Task: estimate the ωB97M-V/SMD//B3LYP-D4 with no outer waters result for [Pd(OH)6]2- (solvent: water) (octahedrally coordinated, singlet spin state).
Answer: Pd-OH bond order (Wiberg) 0.43

Task: estimate the PBEsol ΔSCF on HSE06 geometries result for an O atom (bonded to 2 Si at 1.63 to 1.65 Å with an angle of 121°; 5.3 Å from the defect's centre; 1.9 Å into the Si from the interface) at interstitial H (charge -1; 0.7 Å into the Si from the interface) in a stack of Si4O5N2/Si(001) (remark: atoms' shifts narrowly missed their lab check; one small model of the interface; includes this model's interface dipole).
Answer: O 1s binding energy shift relative to the average inside the defect-free amorphous Si4O5N2 -1.57 eV, initial-state part of ΔE_B(O 1s) w.r.t. the mean E_B of interior sites in amorphous Si4O5N2 with the defect absent -0.44 eV and O 1s binding energy shift arising from final-state effects, relative to the average line inside the amorphous Si4O5N2 in the absence of the defect -1.13 eV

Task: estimate the DFT (r2SCAN) result for an O atom (bonded to 3 In at 2.06 to 2.13 Å) in InGaZnO4 quenched into the amorphous state at 3 K ps⁻¹ (pristine structure from quench run 4) (remark: such values missed their lab check; a learned potential made the glass).
Answer: ¹⁷O NMR quadrupolar coupling parameter C_Q 3.91 MHz and asymmetry parameter η of the electric field gradient tensor 0.47

Task: estimate the scalar-relativistic ωB97M-V result for an isolated neutral Zr–Pt atom pair (lowest-energy state found, separate α and β spatial orbitals) (remark: unlike r2SCAN's).
Answer: net unpaired electron count at an internuclear distance of 0.35 Å 2, net unpaired electron count at an internuclear distance of 0.4 Å 0.00 and net unpaired electron count at an internuclear distance of 0.6 Å 2

Task: estimate the scalar-relativistic r²SCAN result for an isolated pair of neutral Zr and Ba atoms (lowest electronic state found).
Answer: E(HOMO) at a distance of 0.8 Å -3.56 eV, E(HOMO) at a distance of 0.9 Å -2.93 eV, E(HOMO) at a distance of 1 Å -3.50 eV, E(HOMO) at a distance of 1.1 Å -3.65 eV, E(HOMO) at a distance of 1.2 Å -4.23 eV and E(HOMO) at a distance of 1.3 Å -3.86 eV

Task: estimate the DD-r²SCAN result for F on C's site next to interstitial O in 4H-SiC (P63mc) (in its lowest form at each charge) (remark: not checked against measurements).
Answer: lowest diagonal component of the elastic dipole tensor in its principal axes, for charge state +1 and a Fermi level at the valence band edge (positive if it swells the crystal) 6.1 eV, middle principal elastic dipole moment at charge +1, Fermi level at VBM (sign convention: positive expands the crystal) 9.8 eV and maximum principal elastic dipole, charge +1, E_F − E_VBM = 0 (positive for expansion) 25.4 eV

Task: estimate the r²SCAN+rVV10 result for P42/nmc tetragonal ZrO2 containing 3.12% indium and 3.12% tantalum on the metal sites (unstressed, disorder represented by a single Zr30InTaO64 quasirandom cell) (remark: not checked against measurements).
Answer: one third of the trace of the optical dielectric tensor 5.10

Task: estimate the optB88-vdW//rev-vdW-DF2 result for the reaction Ir(C2H4)* → Ir* + C2H4* on Ir(111) precovered with 3.9 CO per nm² (surface cell area 1.03 nm²) (remark: this method puts whole depositions too far uphill).
Answer: Δ_rE for separately adsorbed species 1.08 eV